DFT results

[HSE06 on r2SCAN+rVV10 geometries] antipolar orthorhombic (Pbca) HfO2, stress-free (remark: not checked against measurements): energy referenced to the polar Pca21 structure = -13.4 meV per formula unit
[rev-vdW-DF2] WOCl adsorbed on W(110): vibrational zero-point energy change accompanying adsorption = 0.04 eV, q_ads (Bader) = -0.88 e, adsorption-induced work function shift Δφ for a surface area of 1.14 nm² per adsorbate = -0.14 eV, largest harmonic frequency of the adsorbed species = 664 cm-1
[DFT-HSE06] diamond cubic silicon [Fd3̄m], I on a lattice site: zero-phonon transition energy for electron capture by the q = +2 defect = 0.74 eV, relaxation energy E_rel (electron capture, initial charge +2) = 0.05 eV, emission maximum assuming radiative electron capture by a center of charge +2 = 0.69 eV, emission FWHM at room temperature for electron capture in charge state +2 = 0.11 eV
[r2SCAN+rVV10] bare alpha-Al₂O₃(0001), top Al atom (originally bonded to 3 O) carrying 2 hfac (the surface has 2 H on its O atoms), 1.37 nm² cell (remark: crowded by its periodic images): net Bader charge on the Al atom = 2.60 e, summed ligand Bader charge = -1.90 e, Δz(Al), outward positive = 0.62 Å, shortest surface bond of the Al atom = 1.72 Å, remaining back-bond count of the Al atom to the surface = 3
[harmonic transition-state theory on optB88-vdW//rev-vdW-DF2] scission of Al(CH₃)₂F* into Al(CH₃)₂* and F* on γ-TiAl(110) terminated by Al (remark: the same calculation in rev-vdW-DF2 missed its lab check on barriers): lg(k_fwd/s⁻¹) at 200 °C = 7.2, lg(k_fwd/s⁻¹) at 300 °C = 8.2, lg(k_fwd/s⁻¹) at 400 °C = 8.9, log10 of the reverse rate coefficient in s⁻¹ per surface site at 300 °C, for unit coverages of the reacting species = 11.9, log10 of the probability of reaction per surface impingement from the gas at 300 °C = 0.0
[PBEsol on HSE06 geometries] 4H-silicon carbide [P6₃mc], Fe incorporated on the Si sublattice, 4H polytype, charge +1, spin 3/2, on the hexagonal site of Si, about C3v symmetry, nucleus: Si with 4 C at 1.88 to 1.89 Å, 3.08 Å from the atom with the most spin, mean of 3 alike (remark: the ground state is unsure; not a gapped ground state in this method): local spin population from Voronoi analysis = 0.021 electrons
[ωB97M-V/SMD//B3LYP-D4] the aqueous cleavage of the Ge-Ge bond of GeH2(OH)-GeH3 (a cluster model of germanium) by water, 3 further explicit waters, in pure water, direct path with no adduct (remark: this method missed its lab check; ωB97M-V's barriers for Ge and SiGe are far above those from measured etch rates): in vacuo electronic energy contribution to the free energy of activation at 25 °C = 195.1 kJ/mol, continuum solvation component of the Gibbs free energy barrier at 25 °C = -86.7 kJ/mol, contribution of the zero-point energy change to the free energy of activation at 25 °C = -1.0 kJ/mol, thermal enthalpy correction to ΔG‡ (excluding ZPE) at 25 °C = 0.0 kJ/mol, entropy term (-TΔS) of the free energy barrier at 25 °C = 39.1 kJ/mol
[r2SCAN+rVV10] freestanding (001)-oriented ZrO₂ thin film 6 cation layers thick, cut from the ferroelectric orthorhombic Pca2_1 phase, polar axis c, with 1 × (F⁻ added on the positive face and H⁺ added on the negative face) per 27 Å² cell (remark: the same calculation in HSE06 missed its lab check; sensitive to the arrangement of H; the k-mesh can miss a band edge): E_vac − E_VBM(bulk) at the positive polar surface = 6.59 eV, ionization energy from the bulk VBM at the negative polar surface = 6.82 eV
[rev-vdW-DF2] surface-bound CHCHCHC on aluminum-terminated θ-CuAl₂(001) (remark: this method missed its lab check): formation energy ΔEf with respect to gaseous CH₄ and H₂ = 4.71 eV
[rev-vdW-DF2] (CH₃)₃CNH₂* → CH₃C(CH₂)(CH₃)NH₂* + H* on N/Ti-terminated TiN(100) (remark: this method missed its lab check): activation barrier relative to the adsorbed reactant = 1.36 eV, transition-state energy referenced to the vapor-phase reactant = 0.29 eV
[DFT (LDA)] monoclinic P21/c HfO₂ with 6.25% cation-site Nd doping and 1.56% of O sites vacant for charge compensation, stress-free, one quasi-random Hf30Nd2O63 cell: average clamped static dielectric constant = 17.8, smallest principal component of the clamped static dielectric tensor = 14.7, intermediate principal static dielectric constant at constant strain = 18.5, largest principal static dielectric constant at fixed strain = 20.1
[HSE06 on r2SCAN geometries] low-density amorphous InGaZnO₄ (5.53 g/cm³), O atom (bonded to 1 Ga and 2 Zn; 3.98 Å from the defect) at an O vacancy holding two H (charge +2; as one H on metal and a hydroxyl; the missing O was bonded to 1 Ga and 2 Zn; nearest metals Ga at 2.1 Å, Zn at 2.2 Å, Zn at 2.5 Å, Zn at 3.3 Å and Ga at 3.9 Å) (remark: such values missed their lab check; a learned potential made the glass; the sign means little, as η is near 1): ¹⁷O quadrupolar coupling constant C_Q = 5.14 MHz
[a collision-limit estimate on ωB97M-V//PBE0-D3(BJ)] gas-phase reaction TeHBr → TeH + Br (remark: not checked against measurements; spin-orbit coupling is treated only roughly): log10 of an upper bound on the high-pressure rate constant in s⁻¹ at 200 °C = -5.8, log10 of an upper bound on the high-pressure rate constant in s⁻¹ at 300 °C = -2.1, log10 of an upper bound on the high-pressure rate constant in s⁻¹ at 400 °C = 0.4
[optB88-vdW//r2SCAN+rVV10] clean Ru(0001), reaction [C5H14NSi]* + Hf(OtBu)4 → OtBu* + [C5H14NSi]Hf(OtBu)3* (Hf(OtBu)4 = tetrakis(tert-butoxo)hafnium) at a full inhibitor layer of (dimethylamino)trimethylsilane (bound by SiMe3(NMe2) → SiC5H14N* + ½ H2; 1.9 per nm²), less one molecule per cell,, 1.57 nm² cell (remark: not checked against measurements; from a constrained structure, not a true saddle): energy of the transition state with respect to the separated reactants = 1.43 eV, transition-state energy relative to the adsorbed state = 2.93 eV
[r2SCAN + T-matrix and Boltzmann transport] ZB indium(III) phosphide, Sn incorporated on the In sublattice, charge +1, no free-carrier scattering, 1e20 defects/cm³ (remark: this method missed its lab check on dopants that give free carriers): phonon thermal conductivity at room temperature with the defect's mass mismatch but unchanged force constants = 63.9 W/m-K
[r2SCAN+rVV10] clean Cu(111), Sn atom (in ClSn; bonded to Cl, and to 3 Cu of the surface) of reacted SnCl4 (split into Cl2Sn (on Cu) and 2 × Cl (on Cu)), coverage 1.14 per nm² (remark: other products may be lower): Sn–Cl bond length = 2.70 Å, shortest adsorbate–surface Sn–Cu distance = 2.71 Å, distance from Sn to the farthest surface Cu atom bonded to it = 2.75 Å, vertical distance above the highest heavy atom of the adsorbate-free surface = 2.3 Å
[ωB97M-V without VV10//ωB97X-D3(BJ)] gaseous BOF2, name: difluorooxoboron: dipole moment = 0.08 D
[PBE0-D3(BJ) on r2SCAN+rVV10 geometries] porous OSG (SiCOH) network of composition Si₂₇C₁₈O₄₅H₅₄ with three Si atoms for every two methyl groups, one Cl2 molecule, at one cell's bottleneck, centred 2.71 Å from the nearest atom of the undisturbed glass, closest contact Cl to H 2.78 Å (remark: not checked against measurements; the glass is a bond-switching model; for the intact gas, which may also react with the glass; what the saddle joins is unconfirmed; the barrier is only a lower bound for its path): permeation energy barrier ΔE_perm (top of the easiest pathway through the glass, with the free gas as zero) = -0.26 eV, diffusion barrier (highest point on the lowest-barrier path through the glass, relative to the lowest-energy site) = 0.20 eV
[PBE0-D3(BJ)] gaseous BH2(OtBu): B-H bond distance, center to ligand = 1.197 Å, B-O bond distance, center to ligand = 1.338 Å, IAO atomic charge at the B centre = 0.14 e, q(B) of the central atom from Bader analysis = 2.05 e
[RPBE//rev-vdW-DF2] CH₃C(C)(CH₃)NH₂* dissociation into CH₃C(C)CH₃* and NH₂* on Ni(111): activation barrier relative to the adsorbed reactant = 1.15 eV
[DFT-r2SCAN] amorphous In-Zn mixed oxide with a molar In-to-Zn ratio of 1:1, Zn atom (bonded to 4 O; 3.21 Å from the defect) at interstitial H (charge -1; as a hydroxyl; nearest metals In at 2.3 Å, In at 2.7 Å, Zn at 2.8 Å, In at 2.8 Å and Zn at 3.0 Å) (remark: not checked against measurements; a learned potential made the glass; it may ionize in a larger cell; metals trap two of the electrons, and in HSE06 such forms are almost never as stable as charge +1; includes a lasting rearrangement of the glass; without the cell's charged background, about 0.2 eV higher per unit of positive charge; with the core hole its sign may differ): initial-state Zn 1s core-level binding energy shift relative to the Zn average in the defect-free film = -0.01 eV, initial-state chemical shift of the Zn 1s XPS binding energy from the same atom's defect-free value = 0.09 eV
[binary-encounter-Bethe (BEB) theory on Hartree-Fock orbitals with an ωB97M-V threshold] gaseous Bi(NH2)3, name: triamidobismuth (remark: not checked against measurements): total electron-impact ionization cross section Q_ion(70 eV) = 12.2 Å², total electron-impact ionization cross section Q_ion(100 eV) = 11.8 Å², total electron-impact ionization cross section Q_ion(200 eV) = 9.30 Å², total electron-impact ionization cross section Q_ion(500 eV) = 5.42 Å², total electron-impact ionization cross section Q_ion(1000 eV) = 3.27 Å²
[PBE0-D3(BJ)//ωB97X-D3(BJ)] gas-phase dissociative ionization e⁻ + MoCp2 → MoCp⁺ + Cp + 2 e⁻ (remark: not checked against measurements): thermochemical threshold at 0 K = 11.10 eV
[B2GP-PLYP-D3(BJ)//ωB97X-D3(BJ)] dissociative electron capture by gaseous GaCl(OH) to form the GaCl⁻ anion and neutral OH (remark: not checked against measurements): thermochemical threshold at 0 K = 1.91 eV